DFT results

* (001)-oriented ZnB6N6 surface in No. 8: r2SCAN surface energy per unit area 0.1 J/m²
* Cu2Mg13O16 in No. 12: r2SCANh volume 9 Å³/atom
* Mn4MoN5 in P63/mmc: r2SCAN shear modulus G 93 GPa, Young's modulus 244 GPa
* BaSrCaH4Cl2 in No. 129: an optimally tuned hybrid (PBE-based) tuned percentage of short-range HF exchange 39.4 %, Wannier function spread (tuning orbital) 2.46 Å²
* MnCuGe in P-62m: r2SCAN net magnetic moment μ 1.3 μB per atom
* Sr16Zr7TeO32 in No. 1: r2SCAN0 theoretical electronic band gap 4.1 eV
* (110)-oriented SO2F2 surface in No. 42: r2SCAN+rVV10 surface energy per unit area 0.1 J/m²
* pyrochlore-type PbTcO3: r2SCAN ρ_calc 8.41 g/cm^3, decomposition energy (negative if stable) 35 meV atom⁻¹, energy of cohesion 5.00 eV per atom, density of states at the Fermi level 0.20 per eV per atom
* (311)-oriented Ba2SrB2N4 surface in No. 227: r2SCAN (remark: perhaps lowered by a distortion) surface energy per unit area 0.9 J/m²
* (110)-oriented MgNiP2O7 surface in No. 5: the study of adsorption in HSE06 (starting from r2SCAN's structures) (remark: on one of two sides that nearly tie) H2O adsorption energy (HSE06) -0.94 eV, E_ads(CO) − E_ads(H2O) (HSE06) 0.42 eV
* Li4Sr2SbTe2Br in No. 156: r2SCAN+rVV10 shear modulus G 14 GPa, Young's modulus 36 GPa
* (210)-oriented Mo3Sb surface in No. 223: PBEsol surface energy per unit area 2.1 J/m²